{"compound": "CaVF5", "space_group": "C2/c", "method": "r²SCAN+U", "remark": "without LO-TO splitting", "ω_max(Γ) [1/cm]": 604}
{"compound": "Cd3ZnS4", "space_group": "P-43m", "method": "r2SCAN meta-GGA", "slope of Eg(T) at room temperature [meV/K]": -0.40, "energy gap shift due to zero-point motion [meV]": -103, "band gap renormalization at room temperature [meV]": -181, "Eg(300 K) − Eg(0 K) [meV]": -78, "mean ε∞": 5.50}
{"compound": "rhombohedral Sb", "system": "absolute temperature 300 K", "method": "r²SCAN+rVV10", "lattice thermal conductivity κL in the a direction [W/(m·K)]": 7.1, "κL,b [W/(m·K)]": 7.1, "LTC along the c-axis [W/(m·K)]": 3.9, "experiment": "thermal conductivity 28.5 W/(m K) (single crystal, in the basal plane, 298 K), thermal conductivity 24 W/(m K) (rhombohedral, single crystal, along c, 298 K)"}
{"compound": "Zr4CO", "space_group": "Pnc2", "method": "r2SCAN meta-GGA", "electron-phonon interaction constant λel-ph": 0.64, "relative contribution of the three lowest phonon branches to λ [%]": 18, "SC transition temperature (Tc) [K]": 4.3, "superconducting Tc from anisotropic theory [K]": 4.3, "critical temperature Tc estimated with McMillan's equation [K]": 4.9, "Allen-Dynes superconducting critical temperature [K]": 5.0}
{"compound": "Sr3Al2N4", "space_group": "Pnna", "method": "r2SCAN meta-GGA", "average on-site harmonic force constant for strontium [N/m]": 113, "average on-site harmonic force constant for aluminum [N/m]": 333, "average on-site harmonic force constant for nitrogen [N/m]": 198}
{"compound": "FeO", "space_group": "C2/m", "method": "PBEsol+U", "static k value": 20, "experiment": "FeO (NaCl type, Fm-3m): static permittivity 14.2"}
{"compound": "MgAu(SeO3)2", "space_group": "C2/m", "method": "HSE06 hybrid DFT", "optical dielectric constant": 3.72, "real part of the refractive index": 1.93, "birefringence δ": 0.437, "reflectance in the transparent region below the gap": 0.101, "αel [Å³ per formula unit]": 16.9}
{"compound": "ZnMn2O4", "space_group": "I41/amd", "system": "at 600 K", "method": "r²SCAN+U", "κL [W/(m·K)]": 9.0, "phonon thermal conductivity of the isotopically pure crystal [W/(m·K)]": 9.1, "polycrystalline lattice thermal conductivity (100 nm grain size) [W/(m·K)]": 5.9, "phononic thermal diffusivity [mm²/s]": 2.5, "isochoric heat capacity per unit volume [MJ/(m³ K)]": 3.55, "anharmonic linewidth/frequency (heat-capacity-weighted, %)": 3.1}